| crystal | symmetry | system | functional | remark | antisite pair formation energy (nearby sites) [eV] |
|---|---|---|---|---|---|
| Dy4PdGa12 | Im-3m, no. 229 | one gallium and one palladium atom with their lattice sites swapped, charge: 0 | r²SCAN | - | 1.45 |
| Ga3AlN4 | P-43m, no. 215 | one aluminum and one gallium atom with their lattice sites swapped, charge: 0 | r²SCAN | - | 0.00 |
| CoSb3 | Im-3 | Co and Sb on each other's sites, charge: 0 | r²SCAN | - | 5.25 |
| Zr5MnSb3 | P-62m, no. 189 | one manganese and one antimony atom with their lattice sites swapped, charge: 0 | r²SCAN | - | 0.23 |
| Ag2VO2(AsO4) | P-1 | As and V on each other's sites, charge: 0 | r²SCAN | - | 0.97 |
| K4PdP2S8 | P-1, no. 2 | one potassium and one palladium atom with their lattice sites swapped, charge: 0 | r2SCAN+rVV10 | ends as another defect, in which an exchanged atom lies far from the site that it was given | 1.93 |
| La3Rh4Ge4 | Immm, no. 71 | one germanium and one rhodium atom with their lattice sites swapped, charge: 0 | r²SCAN | - | 0.91 |
| ZnPt3O6 | Cmmm, no. 65 | one platinum and one zinc atom with their lattice sites swapped, charge: 0 | r²SCAN | - | 1.42 |
| Fe3Al2Si3 | P-1, no. 2 | one aluminum and one silicon atom with their lattice sites swapped, charge: 0 | r²SCAN | - | 0.26 |
| CdAl4Sb4S | R3m, no. 160 | one aluminum and one cadmium atom with their lattice sites swapped, charge: 0 | r2SCAN+rVV10 | - | 0.69 |
| 1T-SiTe2 | - | one silicon and one tellurium atom with their lattice sites swapped, charge: 0 | r2SCAN+rVV10 | ends as another defect, in which an exchanged atom lies far from the site that it was given | 1.63 |
| InS | Pnnm, no. 58 | one indium and one sulfur atom with their lattice sites swapped, charge: 0 | r²SCAN | ends as another defect, in which an exchanged atom lies far from the site that it was given | 3.16 |